Simulation summary

- tetragonal rhodium dioxide (P4$_2$/mnm, No. 136), uniaxial strain ε = +0.75% along [110]: DFT (LDA) cell volume per atom 10 Å^3/atom
- monoclinic CdZnHg$_3$SeTe$_4$ (Cm, No. 8), biaxial ε$_∥$ = +2.4%, (010) plane: DFT-PBE lattice parameter along the a axis 24.32 Å, b lattice parameter 4.490 Å, lattice constant c 6.635 Å, D$_{calc}$ 6.520 g/cm3, average nearest-neighbor distance 2.764 Å, shortest bond length from Se to its first coordination sphere 2.728 Å
- monoclinic NiIr$_2$Pd$_3$Si$_3$ (Pm, No. 6): DFT-r2SCAN electronic density of states near the Fermi level (within about 0.2 eV) 0.466 states/eV per atom
- LuYSe2F2 (R-3m, rhombohedral), +0.8% biaxial strain parallel to (0001): HSE06@PBE calculated E$_g$ (direct) 3.903 eV
- tetragonal MoZnSr$_2$O$_6$: DFT-PBEsol enthalpy of formation -2.5 eV per atom
- KNaAl2Te4 (I422), +3% uniaxial strain along [001], other dimensions held: PET-OMAD-S (machine-learned potential) lowest optical-branch frequency at the BZ center (negative for an imaginary mode) 50.76 cm-1
- WC-type NbN (P-6m2), -0.5% uniaxial strain along [0001]: MACE-MPA-0 (machine-learned potential) lowest optical-branch frequency at the BZ center (negative for an imaginary mode) 529.2 cm-1
- LaSnAlTiO6 (F-43m): DFT-PBE lattice parameter along the a axis 7.753 Å, D$_{calc}$ 6.107 g/cm3, average nearest-neighbor distance 2.084 Å, shortest bond length from Al to its first coordination sphere 1.914 Å, longest center-to-vertex distance in the Al coordination polyhedron 1.914 Å